With r2SCAN on HSE06 geometries, we obtain for Cu on Mg's site in MgO (Fm-3m) (charge +1, spin 1, about Oh symmetry, nucleus: O with 1 Cu at 2.03 Å and 5 Mg at 2.11 to 2.21 Å, 2.03 Å from the atom with the most spin, mean of 6 alike) a ¹⁷O quadrupolar coupling constant CQ of -4.33 MHz and a net spin within the atom's Voronoi cell of 0.155 electrons.